1. zirconium zinc oxide (Zr4ZnO2) (space group P21/m), neutral zirconium-on-zinc antisite defect (Zr_Zn), relative to the pure elements, supercell of 28 atoms: DFT-HSE06 (remark: doubtful: it includes the strain energy of another functional's geometry) E_f 2.30 eV
2. scandium silicide (Sc4Si3) (space group I-43d), neutral boron interstitial defect (B_i), 28-atom host supercell, Si-rich regime: DFT-PBEsol E_f 0.89 eV
3. aluminate sodalite Cd4Al6O12S, neutral oxygen vacancy (V_O), relative to the pure elements, supercell of 46 atoms: DFT-PBEsol E_f 5.30 eV
4. Pd-Au-In compound Pd6AuIn8 (space group R-3), neutral palladium vacancy (V_Pd), relative to the pure elements, supercell of 30 atoms: r2SCAN+SOC (remark: doubtful: it includes the strain energy of another functional's geometry) E_f 1.38 eV
5. trigonal Ge4Sb2Te7, neutral tellurium vacancy (V_Te) (site 2 of 4), relative to the pure elements, supercell of 52 atoms: DFT (LDA) (remark: doubtful: it includes the strain energy of another functional's geometry) E_f 1.64 eV
6. magnesium rhodium zinc silicide (MgRh2Zn3Si2) (space group P3m1), neutral zinc vacancy (V_Zn) (next to 4 Rh, 3 Si and 4 Zn), relative to the pure elements, supercell of 32 atoms: TPSS (remark: doubtful: it includes the strain energy of another functional's geometry) E_f 1.57 eV
7. SnSi5C6 (space group P-4m2), neutral Sn vacancy, 48-atom cell, from the pure elements: DFT-PBEsol E_f 4.66 eV
8. Sr2Pd4PAs3 (space group P-4m2), neutral arsenic vacancy (V_As) (4-fold site), relative to the pure elements, supercell of 40 atoms: DFT-r2SCAN E_f 0.72 eV